formula	space group	functional	unscreened plasma frequency [eV]	v_F,rms [×10⁵ m/s]	bulk resistivity × electron mean free path [×10⁻¹⁶ Ω m²]	smallest intraband plasma frequency [eV]	maximum plasma frequency [eV]	ρ × λ (best axis) [×10⁻¹⁶ Ω m²]
CrSe2	P-3m1, #164	r2SCAN+rVV10	3.97	4.97	16.1	3.24	4.28	13.8
ScAg8	I4/mmm	r2SCAN	4.94	6.31	13.8	4.74	5.32	12.6
HfTi2Pd2	I4/mmm, #139	r2SCAN	4.24	4.39	12.7	2.81	4.79	10.1
AgNiTc2O8	C2/m, #12	r2SCAN+U	0.75	0.96	90.9	0.58	0.87	70.5
CaMnN3	Cmcm, #63	r2SCAN	2.30	2.94	28.8	0.96	3.26	14.5
Y2RhSi2	P4/mbm, #127	r2SCAN	3.13	3.90	20.2	3.11	3.13	19.4
RhIr2Zn5	I4/mmm, #139	r2SCAN	4.73	6.50	14.8	3.85	5.12	12.9
MgPd3Al2	P4/mmm	r2SCAN	6.94	9.18	9.73	6.16	7.29	8.52
LaRu2As2	P4/nmm, #129	r2SCAN	3.78	3.98	14.9	2.54	4.27	12.3
NiRu2Ir3	P2_1/m, #11	r2SCAN	4.82	3.68	8.53	4.27	5.48	7.04
NiAu7Zn4	P-1, #2	r2SCAN	5.42	7.90	14.3	4.70	5.98	12.7
Y3Ni4	Cmcm	r2SCAN	2.48	2.49	21.5	1.49	3.33	12.4
Mg3Pd12Sn	P4/mmm	r2SCAN	3.84	3.45	14.3	3.16	4.14	12.5
Sr5Bi3	P6_3/mcm, #193	r2SCAN+rVV10	0.52	2.67	554	0.33	0.76	291
V2WIr5	Pbam, #55	r2SCAN	4.43	4.36	12.2	3.50	5.37	8.08
La2InSn8	P4/mmm	r2SCAN	4.81	7.56	17.4	3.88	5.21	15.5
Na3Zn2O4	Pnnm, #58	r2SCAN	1.68	1.88	34.5	0.44	2.67	14.2
Ba2CeMg2Bi4	C2/m, #12	r2SCAN+rVV10	2.13	6.64	76.8	0.21	3.67	26.0
Nb5Te	Cmmm, #65	r2SCAN	3.86	4.08	14.4	3.62	4.16	12.9
La2Pd6BSb	R-3m, #166	r2SCAN	2.43	4.04	36.5	2.24	2.78	30.8
Nb12IrSn3	Pmmm	r2SCAN	2.28	2.09	21.8	2.07	2.47	18.6
URuSb	P-62m, #189	r2SCAN	1.89	2.13	38.4	1.76	2.14	36.3
HoReB4	Pbam	r2SCAN	2.48	3.08	26.8	1.86	2.88	20.3
Zr4RhCd	P4/mmm, #123	r2SCAN	3.61	3.97	16.2	2.54	4.04	12.9
Ag4Zn	Immm, #71	r2SCAN	8.56	13.6	9.43	8.43	8.81	8.99
Nb2VFe	P4/mmm	r2SCAN	5.82	5.06	8.04	5.40	6.02	7.47
FeNi3Pd6	P2_1/m, #11	r2SCAN	4.60	3.92	14.5	4.46	4.71	14.0
AuAsTe	P-1	r2SCAN+rVV10	3.99	6.85	22.9	1.90	5.70	11.8
RbTi2Cl8	P-1	r2SCAN+U+rVV10	0.25	0.22	197	0.16	0.32	125
NiVTe	P-3m1, #164	r2SCAN+rVV10	1.53	1.50	36.4	0.75	1.80	28.1
Ba3Pd2Sn4	C2/m, #12	r2SCAN	2.91	4.55	30.7	0.98	3.83	16.8
Ti2Ta4V	P-1	r2SCAN	3.24	2.49	12.8	2.99	3.41	11.7